First-principles data

## (0001) face of β-Si3N4 bearing 6.0 NH2 and 6.0 NH per 100 Å², reaction Ga-N-H* + AlCl3 → Ga-N-AlCl2* + HCl (next cycle's ligand exchange; following N-H* + GaMe3 → N-GaMe2* + CH4 and then N-GaMe2* + NH3 → N-GaMe(NH2)* + CH4 and then N-GaMe(NH2)* + NH3 → N-Ga(NH2)2* + CH4; the grafted Ga is bonded to one N and one NH2 of the surface), 1.50 nm² cell
HSE06-D3(BJ)//r2SCAN+rVV10 results
calculated band gap of the thin slab before the reaction step (surface states included): 4.24 eV
highest occupied orbital energy E_HOMO of the unreacted slab (vacuum level at zero): -5.10 eV
lowest unoccupied energy level of the starting slab with respect to vacuum: -0.86 eV

## amorphous multicomponent oxide with In, Ga and Zn cations in a mole ratio of 1:1:2, Ga atom (with a share of the trapped electrons; neighbours O at 1.87, 1.93 and 2.00 Å; nearest metal In at 2.74 Å; 2.22 Å from the defect) at an O vacancy holding one H (charge -1; as H on metal; the missing O was bonded to 1 In, 1 Ga and 2 Zn; nearest metals In at 2.0 Å, Zn at 2.0 Å, Zn at 2.1 Å, Ga at 2.2 Å and Zn at 3.4 Å)
HSE06 on r2SCAN geometries results
remark: such values missed their lab check; a learned potential made the glass; metals trap two of the electrons, and in HSE06 such forms are almost never as stable as charge +1
⁷¹Ga quadrupole coupling C_Q (eQV_zz/h): 27.9 MHz
asymmetry parameter η of the electric field gradient tensor: 0.41